Compound, Space group, Method, Result
Hf3Co2Li3, P-62m, MS-B86bl, V/N 16.7 Å3/atom
SrPbW2O8, "I-4, #82", TPSS, E_f -2.24 eV atom⁻¹
CaLu2O4, "Fd-3m, #227", SevenNet-0 (machine-learned potential), isotropic shear modulus μ (Hill approximation) 46.56 GPa; E_Hill 123.5 GPa; elastic tensor component C11 161.0 GPa; elastic tensor component C12 97.06 GPa; elastic tensor component C44 59.93 GPa; ν (Hill average) 0.326
ordered Mg1.5Zn0.5Cu, "Cmmm, #65", PET-OMAD-S (machine-learned potential), V/N 15.6 Å3/atom